(2×2)-O/Ru(0001) (0.25 ML, hcp hollow), C atom (in CO; bonded to O, and to Ru of the surface) of the adsorbed product of the step Ru(dmbd)(CO)3 → Ru(dmbd)(CO)2* + CO* (dmbd = 2,3-dimethylbutadiene), surface concentration Γ = 0.99 nm⁻²
functional: r²SCAN ΔSCF on r²SCAN+rVV10 geometries
remark: its lab check passed, but had no case like this; the product may have lower forms
core-level C 1s binding energy (from the Fermi level, calibrated to one measured line): 285.58 eV